Calculated properties

Task: estimate the r²SCAN + one-dimensional multiphonon theory with HSE06 coupling result for substitutional carbon on the oxygen site in magnesium monoxide (Fm3̄m) (spin-polarized, total moment 3 μB at charge state +1 and 2 μB at charge state 0) (remark: the carrier changes its orbital on the way; such values missed their lab check badly, and real capture can be far faster).
Answer: direct multiphonon capture cross-section at 300 K (hole capture at charge 0) 1.6e-16 cm²

Q: What does BEEF-vdW on rev-vdW-DF2 geometries give for an ordered monolayer of the silanetriol C6H3F5O3Si (O-H* + R-Si(OH)3 → O-Si(OH)2R* + H2O, R = pentafluorophenyl) on hydroxylated α-Al₂O₃(0001) (15.3 bridging OH/nm²) (remark: not checked against measurements; the silanes aren't cross-linked; a small difference, which magnifies errors)?
A: The reaction energy per added molecule (on going from 2.56 to 3.41 per nm², negative if favourable) is 1.0 eV.

Task: estimate the DFT (r2SCAN) result for Br at the Σ3 (112)[1-10] symmetric tilt grain boundary in bcc Mo (most stable site, one solute atom per 0.73 nm²).
Answer: shortest Br-Mo distance from the solute 2.65 Å, Bader charge of the Br solute -0.72 e and Voronoi volume of the Br solute 16.5 Å³

Task: estimate the transition-state theory on r²SCAN+rVV10 result for the etch step (*Ge)(*GeH)2Ge(OH) + H2O(g) + H2O(g) → (*Ge)(*GeH)Ge(OH)2 + *GeH2 + H2O(g) (H2O breaking the Ge-Ge chain bond, with a second H2O as the proton's relay) on H-Ge(110) surface with each top Ge atom singly terminated (computational cell spanning 1.36 nm² in the surface plane) (remark: this method missed its lab check on barriers; a lower path may exist).
Answer: log10 of the rate constant of crossing the barrier in s⁻¹ (from the adsorbed state, 25 °C) -25.1, log10 of the rate constant of crossing the barrier in s⁻¹ (from the adsorbed state, 250 °C) -9.5 and log10 of the rate constant of crossing the barrier in s⁻¹ (from the adsorbed state, 600 °C) -1.3

Task: estimate the HSE06 ΔSCF on r²SCAN+rVV10 geometries result for an F atom (in F4Mo; bonded to Mo, and to Al of the surface; F-Mo 2.17 Å, F-surface Al 1.79 Å; one of 2 alike) of reacted MoF6 (split into F4Mo (on Al and N) and 2 × F (on Al)) on pristine AlN(101̄0) (adsorption density 1.08 nm⁻²) (remark: its lab check passed, but had no case like this; other products may be lower; less sure, as electrons probably drifted into a level that the hole pulls down).
Answer: core-level F 1s binding energy (from the vacuum level of the adsorbate-free surface, calibrated to one measured line) 690.64 eV

Q: What does ωB97X-D3(BJ) give for the gas-phase silylation reaction Zn(CH₃)₂ + Si₂H₆ → Zn(SiH₃)(CH₃) + SiH₃CH₃?
A: The reaction entropy at 298 K and 1 bar is 5.6 J/(mol K).

Task: estimate the rev-vdW-DF2 result for gaseous Al(C5H15N2Si)3 (C5H15N2Si has SMILES CN(C)[N-][Si](C)(C)C) (corresponding to a hypothetical crystal of space group P1̄ with a primitive cell of 4 formula units, packed as in the In analogue).
Answer: dipole moment 1.88 D and mean Al-N bond length 1.830 Å

Task: estimate the HSE06 ΔSCF on r²SCAN geometries result for an O atom (neighbours Ga at 1.79 Å (which has 4 O), In at 2.01 Å (5 O), Zn at 2.03 Å (5 O); 2.15 Å from the defect) at an O vacancy holding one H (charge +1; as H on metal; the missing O was bonded to 2 In and 2 Ga; nearest metals In at 2.1 Å, Ga at 2.2 Å, Ga at 2.4 Å, In at 2.5 Å and Zn at 2.9 Å) in non-crystalline In–Ga–Zn oxide with [In]:[Ga]:[Zn] = 2:3:1 (remark: not checked against measurements; a learned potential made the glass; without the cell's charged background, about 0.2 eV higher per unit of positive charge).
Answer: core-level O 1s binding-energy shift (relative to its element's mean in the defect-free film) -0.45 eV

Task: estimate the DD-PBE0 on HSE06 geometries result for substitutional indium on the gallium site neighboring substitutional manganese on the gallium site in alpha-gallium mononitride (charge 0, spin 2, about Cs symmetry, nucleus: In with 4 N at 2.10 to 2.14 Å, part of the defect, 3.18 Å from the atom with the most spin).
Answer: quadrupole coupling eQVzz/h of ¹¹⁵In -51.9 MHz and net spin on the atom (in its Voronoi cell) 0.004 electrons

Q: What does DFT (r2SCAN) give for an O atom (bonded to 1 In and 2 Zn; 3.27 Å from the defect) at an O vacancy holding one H (charge +1; as H on metal; the missing O was bonded to 1 In and 2 Zn; nearest metals Zn at 1.8 Å, Zn at 1.9 Å, In at 2.4 Å, In at 3.4 Å and Zn at 3.5 Å) in a-In-Zn-O (cation ratio In:Zn = 1:1) (remark: not checked against measurements; a learned potential made the glass; without the cell's charged background, about 0.2 eV higher per unit of positive charge; with the core hole its sign may differ)?
A: The initial-state O 1s binding-energy shift (relative to its element's mean in the defect-free film) is -0.23 eV and the initial-state O 1s binding-energy shift (relative to the same atom without the defect) is -0.02 eV.

Q: What does DFT (r2SCAN) give for an O atom (bonded to 2 In and 2 Ga; 3.71 Å from the defect) at interstitial H (charge -1; as H on metal; nearest metals Zn at 1.6 Å, Zn at 1.8 Å, Zn at 2.9 Å, In at 3.3 Å and Ga at 3.5 Å) in non-crystalline In–Ga–Zn oxide with [In]:[Ga]:[Zn] = 1:2:1 (remark: not checked against measurements; a learned potential made the glass; usually not the lowest form at this charge; includes a lasting rearrangement of the glass; without the cell's charged background, about 0.2 eV higher per unit of positive charge; with the core hole its sign may differ)?
A: The initial-state O 1s binding-energy shift (relative to its element's mean in the defect-free film) is 0.20 eV and the initial-state O 1s binding-energy shift (relative to the same atom without the defect) is -0.03 eV.

Q: What does DFT (r2SCAN) give for substitutional nitrogen on the oxygen site neighboring interstitial hydrogen in red copper oxide (Pn3̄m) (charge 0, Cs symmetry, local vibrational mode: the highest of 5, mainly a stretch of N-H) (remark: the structure may be metastable in r2SCAN)?
A: The harmonic wavenumber is 2983 cm-1, the harmonic wavenumber (D in place of the defect's H) is 2179 cm-1 and the harmonic wavenumber (¹⁵N in place of ¹⁴N at the defect's N) is 2976 cm-1.

Q: What does DD-RSH-CAM give for substitutional tungsten on the zinc site in MgZnSe₂ (P4̄m2) (ordered phase of the alloy)?
A: The highest stable charge is 2 e and the lowest stable charge is -1 e.

Task: estimate the LDA on r²SCAN+rVV10 geometries result for a free-standing (111) film of 5 cation layers cut from non-polar orthorhombic (Pbcn) ZrO2 (indexed on a 5.0 × 5.6 × 5.2 Å cell, with 1 HF taken up on each face per 48 Å² cell) (remark: not checked against measurements; the Pbcn crystal isn't quite a minimum; the bare film is only metastable; it may have no barrier to the lower form; only metastable).
Answer: energy change from the bare film (per HF taken up, negative if favorable) -2.830 eV

Task: estimate the r²SCAN on HSE06 geometries result for La on Hf's site next to N on O's site in monoclinic HfO2 (P21/c) (charge -1, spin 1/2, on the O site with 4 Hf at a mean 2.20 Å, about C1 symmetry, nucleus: N with 3 Hf at 2.17 to 2.24 Å and 1 La at 2.42 Å, part of the defect and with the most spin) (remark: this charge is never the stable one; in a test radical the isotropic part was over 25% off the all-electron value).
Answer: isotropic ¹⁴N hyperfine coupling a 42.3 MHz and axial ¹⁴N hyperfine coupling b (A∥ = a + 2b) 36.4 MHz

Q: What does r²SCAN-D4/SMD//B3LYP-D4 give for the aqueous cleavage of the Si-C bond of Si(OH)3-CH3 (a cluster model of a low-k organosilicate) by water (6 further explicit waters, in pure water, dissociative path) (remark: this method missed its lab check; the change with temperature is unreliable)?
A: The log10 of the Eyring rate per bond in s⁻¹ (80 °C, in pure water) is -13.6 and the log10 of the Eyring rate per bond in s⁻¹ (160 °C, in pure water) is -10.5.

Task: estimate the HSE06 on r²SCAN geometries result for an O atom (bonded to 1 In, 1 Ga and 2 Zn; 3.03 Å from the defect) at interstitial H (charge -1; as H on metal; nearest metals Ga at 1.7 Å, Zn at 1.8 Å, Zn at 2.3 Å, Ga at 2.4 Å and Ga at 3.5 Å) in non-crystalline In–Ga–Zn oxide with [In]:[Ga]:[Zn] = 1:1:2 (remark: such values missed their lab check; a learned potential made the glass; usually not the lowest form at this charge).
Answer: quadrupole coupling C_Q of ¹⁷O 3.60 MHz

Q: What does RPBE on r²SCAN geometries give for substitutional molybdenum on the tantalum site in Ta₅N₆ (P6₃/mcm) (energetically preferred site among the inequivalent ones) (remark: not checked against measurements)?
A: The solution energy (against bulk Mo and bulk Ta) is 1.28 eV.

Q: What does DFT (r2SCAN) give for an O atom (bonded to 1 In, 1 Ga and 2 Zn; to 2 In, 1 Ga and 1 Zn without the defect; 3.13 Å from the defect) at an O vacancy (charge +2; the missing O was bonded to 1 In, 1 Ga and 1 Zn; nearest metals Zn at 1.8 Å, In at 2.3 Å, Ga at 2.5 Å, Ga at 3.5 Å and In at 4.0 Å) in amorphous InGaZnO4 of low density (5.24 g/cm³) (remark: not checked against measurements; a learned potential made the glass; includes a lasting rearrangement of the glass; without the cell's charged background, about 0.2 eV higher per unit of positive charge; with the core hole its sign may differ)?
A: The initial-state O 1s binding-energy shift (relative to its element's mean in the defect-free film) is 0.12 eV and the initial-state O 1s binding-energy shift (relative to the same atom without the defect) is -0.64 eV.

Q: What does rev-vdW-DF2//r²SCAN+rVV10 give for the etch step (*Sb)2(*SbBr)GaBr → the surface without it + GaBr(g) (GaBr leaving; once the site has reacted with 1 Br2) on bare GaSb(110) (1.58 nm² cell) (remark: not checked against measurements; it's only for a move to another site; the saddle may be that of another motion)?
A: The activation barrier is 1.27 eV, the reverse barrier (from the adsorbed products) is 0.67 eV and the overall barrier (largest rise from any state to a later one, desorption included) is 1.43 eV.

Q: What does DD-RSH-CAM give for Mo on Ba's site in rhombohedral BaTiO3 (R3m) (remark: this charge state isn't settled)?
A: The distance from the Mo atom to its nearest neighbour, O (charge +4) is 1.63 Å, the displacement of the Mo atom from the lattice site (charge +4) is 1.19 Å, the distance from the Mo atom to its nearest neighbour, O (charge +3) is 1.62 Å, the displacement of the Mo atom from the lattice site (charge +3) is 1.11 Å, the distance from the Mo atom to its nearest neighbour, O (charge +2) is 1.96 Å and the displacement of the Mo atom from the lattice site (charge +2) is 1.16 Å.

Task: estimate the r²SCAN + defect scattering theory result for a single additional P atom in zirconium disilicide (Cmcm) (Si-site kick-out, with the displaced Si kept in the cell) (remark: not checked against measurements; a host atom left its site as it relaxed).
Answer: residual resistivity in the dilute limit (averaged over directions) 63.0 μΩ cm per at.%, residual resistivity in the dilute limit (along a) 35.7 μΩ cm per at.%, residual resistivity in the dilute limit (along b) 127 μΩ cm per at.% and residual resistivity in the dilute limit (along c) 26.7 μΩ cm per at.%

Task: estimate the RPBE on rescaled r²SCAN geometries result for an unsupported (100) film with a thickness of 4.88 nm, made of PtAl (P2₁3) (40 atomic layers, both surfaces Al/Pt-terminated and cut 0.92 Å above the next Al/Pt plane, T = 300 K, transport along the higher-conductivity in-plane <100> direction) (remark: not checked against measurements).
Answer: ballistic conductance per width (Fermi level shifted by -0.2 eV) 20.7 G₀/nm, ballistic conductance per width (Fermi level shifted by -0.1 eV) 15.9 G₀/nm, ballistic conductance per width (Fermi level shifted by +0.1 eV) 10.8 G₀/nm and ballistic conductance per width (Fermi level shifted by +0.2 eV) 11.8 G₀/nm

Task: estimate the hybrid DFT (HSE06) result for a silicon-on-carbon antisite defect neighboring interstitial hydrogen in 4H-carborundum (minimum-energy configuration at every charge state) (remark: not checked against measurements).
Answer: relaxation volume (charge +1, Fermi level at the valence band top) 15.7 Å³, relaxation volume (charge +1, Fermi level at the conduction band bottom) 16.0 Å³, slope of the formation energy with tensile biaxial strain in the (001) plane (charge +1, Fermi level at the valence band top) -427 meV/%, slope of the formation energy with tensile strain under uniaxial stress along [100] (charge +1, Fermi level at the valence band top, minimum over orientations) -172 meV/% and slope of the formation energy with tensile strain under uniaxial stress along [100] (charge +1, Fermi level at the valence band top, maximum over orientations) -167 meV/%

Q: What does DFT (r2SCAN) give for an O atom (bonded to 3 Ga; to 3 Ga and 1 Zn without the defect; 2.41 Å from the defect) at interstitial H (charge +1; as a hydroxyl; nearest metals Ga at 2.4 Å, Ga at 2.4 Å, Zn at 2.4 Å, Ga at 2.8 Å and Zn at 3.1 Å) in non-crystalline In–Ga–Zn oxide with [In]:[Ga]:[Zn] = 1:4:1 (remark: such values missed their lab check; a learned potential made the glass)?
A: The quadrupole coupling C_Q of ¹⁷O is 4.02 MHz and the field-gradient asymmetry η is 0.59.

Task: estimate the G0W0@ωB97X-D3(BJ)//ωB97X-D3(BJ) result for gaseous InH(OiPr) (name: hydrido(isopropoxo)indium) (remark: not checked against measurements).
Answer: binding energy of occupied level 7 (counted from the highest, with levels of like energy grouped) 12.7 eV, binding energy of occupied level 8 (counted from the highest, with levels of like energy grouped) 13.7 eV, binding energy of occupied level 9 (counted from the highest, with levels of like energy grouped) 13.9 eV, binding energy of occupied level 10 (counted from the highest, with levels of like energy grouped) 14.6 eV, binding energy of occupied level 11 (counted from the highest, with levels of like energy grouped) 15.2 eV and binding energy of occupied level 12 (counted from the highest, with levels of like energy grouped) 15.9 eV

Q: What does HSE06-D3//r²SCAN+rVV10 give for O₃ on an isolated monolayer of MoSe₂ (adsorbed without dissociation, 0.66/nm²) (remark: not checked against measurements; the gap nearly closes, so it's sensitive to the cell and method)?
A: The adsorption energy (negative if bound) is -0.20 eV.

Q: What does HISS give for near-interfacial V_O in an amorphous La₂O₃/SiO₂ bilayer, both layers amorphous (0.1 Å deep in the a-SiO₂ layer measured from interface 2, bonded to 2 La and 1 Si) (remark: one site in one model; a metastable level in HSE06; a nearby site is lower; a lower state of another sort isn't counted; includes a wider rearrangement of the stack; not converged with the cell's size; the same calculation in HSE06 missed its lab check)?
A: The transition level above valence band of amorphous La2O3 (+2/+1) is 4.23 eV.

Task: estimate the optB86b-vdW result for 2L WSSe (SeWS–SWSe, AbA BcB stacking) (2 GPa out-of-plane compression, bottom-to-top site notation, anions capitalized) (remark: not checked against measurements; sensitive to the choice of valence shells).
Answer: interlayer spacing between the facing atomic planes 2.826 Å

Q: What does r²SCAN+rVV10 give for the ligand transfer F* + TiCl4 → Cl* + TiFCl3, which hands Cl to a top Al atom (originally bonded to 6 F; already with 1 Cl in place of as many F) on α-AlF₃(011̄2) at the hexacoordinated surface site (simulation cell with a 1.92 nm² cross-section parallel to the surface) (remark: not checked against measurements)?
A: The adsorption energy before reaction (negative if bound) is -1.63 eV.

Task: estimate the harmonic transition-state theory on RPBE//rev-vdW-DF2 result for the surface reaction Hacac(ads) → acac(ads) + H(ads) on Ir(100) (Hacac: acetylacetone (enol), acac: acetylacetonate).
Answer: log10 of the forward rate constant in s⁻¹ (200 °C) 6.0, log10 of the forward rate constant in s⁻¹ (300 °C) 7.4, log10 of the forward rate constant in s⁻¹ (400 °C) 8.3, log10 of the backward rate constant in s⁻¹ (300 °C, per site at unit coverages) 4.5 and log10 of the reaction probability per collision from the gas (300 °C) -9.6

Task: estimate the PBE0-D3(BJ)/SMD//B3LYP-D4 result for the aqueous cleavage of the Ge-O bond of GeCl(OH)2-OGeH3 (a cluster model of GeO2) by H3PO4 (3 further explicit waters, etchant at 1 mol/L, associative path) (remark: this method missed its lab check).
Answer: Gibbs energy of the first intermediate relative to the separated reactants (adduct, 25 °C) 0.7 kJ/mol